Computed values

## single Mo adatom on I-covered Cu(100) (θ_I = 0.25 ML)
transition-state theory on RPBE with r2SCAN+rVV10's prefactor results
remark: not checked against measurements; the added element's arrangement is assumed
single-path hopping rate in the most favorable direction at 25 °C: 1.7e+08 s⁻¹
single-path hopping rate in the most favorable direction at 100 °C: 1.3e+09 s⁻¹
single-path hopping rate in the most favorable direction at 250 °C: 1.3e+10 s⁻¹
single-path hopping rate in the most favorable direction at 400 °C: 4.5e+10 s⁻¹

## Cu/TiN(100) (single adatom, bare surface)
transition-state theory on r2SCAN+rVV10 results
remark: this method missed its lab check on barriers; the program warned about an electronic state; only a scale, as the barrier is under 3 kT
single-path hopping rate in the most favorable direction at 25 °C: 3e+11 s⁻¹
single-path hopping rate in the most favorable direction at 100 °C: 4.3e+11 s⁻¹
single-path hopping rate in the most favorable direction at 250 °C: 6.5e+11 s⁻¹
single-path hopping rate in the most favorable direction at 400 °C: 8.1e+11 s⁻¹

## single copper adatom on Ta(110) whose surface layer is a quarter Ge
transition-state theory on RPBE with r2SCAN+rVV10's prefactor results
remark: not checked against measurements; the clean slab's structure differs between functionals; the added element's arrangement is assumed
single-path hopping rate in the most favorable direction at 25 °C: 1.1e+07 s⁻¹
single-path hopping rate in the most favorable direction at 100 °C: 1.4e+08 s⁻¹
single-path hopping rate in the most favorable direction at 250 °C: 2.6e+09 s⁻¹
single-path hopping rate in the most favorable direction at 400 °C: 1.3e+10 s⁻¹

## single aluminum adatom on one pseudomorphic layer of Al on Ru(0001)
transition-state theory on PBEsol with r2SCAN+rVV10's prefactor results
remark: not checked against measurements; the added element's arrangement is assumed
single-path hopping rate in the most favorable direction at 25 °C: 1.9e+09 s⁻¹
single-path hopping rate in the most favorable direction at 100 °C: 9.9e+09 s⁻¹
single-path hopping rate in the most favorable direction at 250 °C: 6.5e+10 s⁻¹
single-path hopping rate in the most favorable direction at 400 °C: 1.8e+11 s⁻¹

## a single Sb adatom on bare θ-TaN(0001), ending in Ta
transition-state theory on rev-vdW-DF2 results
remark: the same calculation in r2SCAN+rVV10 missed its lab check on barriers
single-path hopping rate in the most favorable direction at 25 °C: 3800 s⁻¹
single-path hopping rate in the most favorable direction at 100 °C: 220000 s⁻¹
single-path hopping rate in the most favorable direction at 250 °C: 2.2e+07 s⁻¹
single-path hopping rate in the most favorable direction at 400 °C: 2.9e+08 s⁻¹

## single Mo adatom on fcc Co(111)
transition-state theory on RPBE results
remark: the same calculation in r2SCAN+rVV10 missed its lab check on barriers
single-path hopping rate in the most favorable direction at 25 °C: 5.2e+06 s⁻¹
single-path hopping rate in the most favorable direction at 100 °C: 7.6e+07 s⁻¹
single-path hopping rate in the most favorable direction at 250 °C: 1.6e+09 s⁻¹
single-path hopping rate in the most favorable direction at 400 °C: 8.8e+09 s⁻¹

## a single Rh adatom on Rh(111) with Sn in a quarter of its top layer
transition-state theory on RPBE with PBEsol's prefactor results
remark: not checked against measurements; the added element's arrangement is assumed
single-path hopping rate in the most favorable direction at 25 °C: 4.9e+07 s⁻¹
single-path hopping rate in the most favorable direction at 100 °C: 3.9e+08 s⁻¹
single-path hopping rate in the most favorable direction at 250 °C: 4.2e+09 s⁻¹
single-path hopping rate in the most favorable direction at 400 °C: 1.5e+10 s⁻¹

## Zn/GaN(10-10) (single adatom, bare surface)
transition-state theory on PBEsol with r2SCAN+rVV10's prefactor results
remark: the same calculation in r2SCAN+rVV10 missed its lab check on barriers
single-path hopping rate in the most favorable direction at 25 °C: 1300 s⁻¹
single-path hopping rate in the most favorable direction at 100 °C: 130000 s⁻¹
single-path hopping rate in the most favorable direction at 250 °C: 2.6e+07 s⁻¹
single-path hopping rate in the most favorable direction at 400 °C: 4.9e+08 s⁻¹

## a single Mo adatom on one layer of pseudomorphic Ag on Mo(110)
transition-state theory on RPBE with r2SCAN+rVV10's prefactor results
remark: not checked against measurements; the clean slab's structure differs between functionals; the added element's arrangement is assumed; only a scale, as the barrier is under 3 kT
single-path hopping rate in the most favorable direction at 400 °C: 8.8e+10 s⁻¹

## isolated Mo adatom on Ti(0001) under 1.5% biaxial tensile strain
transition-state theory on PBEsol results
remark: not checked against measurements; a lower route may have been missed; functionals disagree on its spin
single-path hopping rate in the most favorable direction at 25 °C: 2.4e+08 s⁻¹
single-path hopping rate in the most favorable direction at 100 °C: 1.4e+09 s⁻¹
single-path hopping rate in the most favorable direction at 250 °C: 1.1e+10 s⁻¹
single-path hopping rate in the most favorable direction at 400 °C: 3.5e+10 s⁻¹

## single copper adatom on W(110) whose surface layer is a quarter Zn
transition-state theory on RPBE with r2SCAN+rVV10's prefactor results
remark: not checked against measurements; the added element's arrangement is assumed
single-path hopping rate in the most favorable direction at 25 °C: 11000 s⁻¹
single-path hopping rate in the most favorable direction at 100 °C: 480000 s⁻¹
single-path hopping rate in the most favorable direction at 250 °C: 3.5e+07 s⁻¹
single-path hopping rate in the most favorable direction at 400 °C: 3.8e+08 s⁻¹

## single H adatom on monolayer WSe₂
transition-state theory on r2SCAN+rVV10 results
remark: this method missed its lab check on barriers
single-path hopping rate in the most favorable direction at 25 °C: 4.9e-10 s⁻¹
single-path hopping rate in the most favorable direction at 100 °C: 1.7e-05 s⁻¹
single-path hopping rate in the most favorable direction at 250 °C: 2.6 s⁻¹
single-path hopping rate in the most favorable direction at 400 °C: 2000 s⁻¹